Computed values

With r²SCAN+rVV10, we obtain for Nb_4/ML-MoS₂ (ML = monolayer) (unreacted with the surface) (remark: this method missed its lab check; rests on an intact structure that is metastable against reacting with the surface) an energy of the heaped or upright form less the flat-lying form of -0.81 eV.